Calculated properties

We ran r2SCAN + Boltzmann transport with a constant mean free path on Ta4Pd3Te16 (C2/m) (r2SCAN structure, axes b < c < a) (remark: not checked against measurements; without dispersion, so weakly bound layers or chains may lie too far apart) and found that its orbital contribution to the transverse MR ratio (3-axis avg., B·λ = 100 T·nm) is 2.5 %, its orbital contribution to the transverse MR ratio (3-axis avg., B·λ = 1000 T·nm) is 64 %, its orbital LMR at B × MFP = 100 T nm (mean of three axes) is 1.8 % and its orbital LMR at B × MFP = 1000 T nm (mean of three axes) is 43 %.